First-principles data

r²SCAN+rVV10//rev-vdW-DF2 run on IrCp(CO)2 adsorbed on Ir(211) precovered with 7.7 NH per nm², supercell area of 1.82 nm² (remark: the same calculation in rev-vdW-DF2 missed its lab check on clean surfaces) finished: Ead (negative = bound) = -3.41 eV
rev-vdW-DF2 run on Si2H6 adsorbed on Ru(10-15) precovered with 8.9 O per nm², 1.35 nm² cell (remark: this method missed its lab check on clean surfaces; it may split as it lands; the search may have missed a lower arrangement of the layer) finished: Ead (negative = bound) = -1.15 eV
rev-vdW-DF2//r²SCAN+rVV10 run on Zr(NEtMe)4 adsorbed on Si(111), with one Cl on each top Si atom, 0.65 intact molecules per nm² (remark: not checked against measurements; the gap nearly closes, so it's sensitive to the cell and method) finished: energy of adsorption, negative when adsorption is favorable = -0.66 eV
optB88-vdW//rev-vdW-DF2 run on PtCl2(CO)2* on Si-terminated PtSi(011) (b < a < c) at a preadsorbed Cl coverage of 5.7 nm⁻², supercell area of 1.58 nm² (remark: the same calculation in rev-vdW-DF2 missed its lab check on clean surfaces) finished: Ead (negative = bound) = -0.58 eV
r²SCAN+rVV10 run on HfCp(NMe2)3 adsorbed on bare Pd(111), coverage 0.95 per nm², intact (remark: this method missed its lab check) finished: energy of adsorption, negative when adsorption is favorable = -3.00 eV
ωB97M-V//r²SCAN+rVV10 run on Si(OEt)4 adsorbed on hydroxylated rutile SnO2(110), with 4.7 terminal OH and 4.7 bridging OH per nm², 0.78 intact molecules per nm² (remark: not checked against measurements; depends on the slab's thickness) finished: energy of adsorption, negative when adsorption is favorable = -0.96 eV
HSE06-D3//r²SCAN+rVV10 run on SiMe3(NMe2) adsorbed on α-quartz SiO2(0001) with 9.7 F per nm², 0.70 intact molecules per nm² (remark: not checked against measurements) finished: energy of adsorption, negative when adsorption is favorable = -0.34 eV
rev-vdW-DF2 run on CoCl2 adsorbed on Si-terminated CoSi2(111) precovered with 16.1 Si per nm², 1.12 nm² cell (remark: this method missed its lab check on clean surfaces; it may split as it lands) finished: Ead (negative = bound) = -3.43 eV, change in E_ads with respect to the pristine surface (positive = less strongly bound) = 0.12 eV
r²SCAN+rVV10//rev-vdW-DF2 run on Ni(iPr-dad)2 adsorbed on Ni/Si-terminated NiSi(111) precovered with 0.6 iPr-dad per nm², 1.54 nm² cell, iPr-dad: 1,4-diisopropyl-1,4-diazabutadiene (remark: the same calculation in rev-vdW-DF2 missed its lab check on clean surfaces; the layer rearranges into a higher form than its reference, and a lower one may exist) finished: Ead (negative = bound) = -1.60 eV, change in E_ads with respect to the pristine surface (positive = less strongly bound) = 0.49 eV
r²SCAN+rVV10//rev-vdW-DF2 run on SiCl2 adsorbed on Ni-terminated δ-Ni2Si(100) (axes b < a < c) precovered with 13.4 Si per nm², 1.05 nm² cell (remark: the same calculation in rev-vdW-DF2 missed its lab check on clean surfaces; the surface itself rearranges; the layer rearranges into a higher form than its reference, and a lower one may exist) finished: Ead (negative = bound) = -3.08 eV, change in E_ads with respect to the pristine surface (positive = less strongly bound) = 0.13 eV
rev-vdW-DF2 run on SiH3CH3 adsorbed on Si-terminated MnP-type RhSi(011) (axes b < a < c) precovered with 8.8 CH3 per nm², supercell area of 1.58 nm² (remark: this method missed its lab check on clean surfaces; the layer rearranges into a lower form than its reference; the search may have missed a lower arrangement of the layer) finished: Ead (negative = bound) = -0.24 eV
rev-vdW-DF2//r²SCAN+rVV10 run on acetic acid adsorbed on diamond(111), with one H on each top C atom, coverage 1.14 per nm², intact (remark: not checked against measurements) finished: energy of adsorption, negative when adsorption is favorable = -0.24 eV